Computed values

## SnSi4Ge5 in I-4m2, neutral Ge vacancy (site 1 of 3), 30-atom cell
DFT-r2SCAN results
theoretical E_LUMO − E_HOMO: 0.000 eV

## hafnium titanium vanadium oxide (HfTi2VO8) in P2
B3LYP results
theoretical E_LUMO − E_HOMO: 2.403 eV
max. atomic spin moment m_s: 0.761 μB

## antifluorite Mg2Ge in Fm-3m, neutral Ge vacancy (VGe), simulation box of 24 atoms
r²SCAN0 results
theoretical E_LUMO − E_HOMO: 0.000 eV

## magnesium zinc cadmium oxide (Mg2ZnCd3O6) in Cm, Ni dopant on a Cd site (NiCd) (site 2 of 3), substituted fraction x = 1/6
DFT-HSE06 results
theoretical E_LUMO − E_HOMO: 1.652 eV
net spin magnetic moment per cell: 2 μB
max. atomic spin moment m_s: 1.636 μB

## gallium aluminum antimonide (Ga5AlSb6) in P3m1, neutral Sb vacancy (VSb) (site 4 of 6), simulation box of 36 atoms
DFT-PBE results
theoretical E_LUMO − E_HOMO: 0.000 eV

## half-Heusler YPtBi, neutral Pt on the Bi site (PtBi), simulation box of 24 atoms
MS2 results
theoretical E_LUMO − E_HOMO: 0.000 eV

## GaAlPSb in P3m1
DFT (LDA) results
theoretical E_LUMO − E_HOMO: 0.090 eV

## rock-salt PbTe in Fm-3m, Sb substituting for Pb, 25% Sb
DFT-PBEsol results
theoretical E_LUMO − E_HOMO: 0.000 eV

## ScTaS6 in Pm
rev-vdW-DF2 results
theoretical E_LUMO − E_HOMO: 0.000 eV

## GeP, neutral Ge vacancy (VGe) (site 3 of 3) in a sheet, simulation box of 36 atoms
DFT-HSE06 results
theoretical E_LUMO − E_HOMO: 0.617 eV

## ordered AlSb0.5As0.5 in P-4m2, Pb dopant on an Al site (PbAl), substituted fraction x = 1/16
DFT-PBEsol results
theoretical E_LUMO − E_HOMO: 0.000 eV

## indium gallium aluminum arsenide (InGaAlAs3) in P1
DFT (LDA) results
theoretical E_LUMO − E_HOMO: 0.180 eV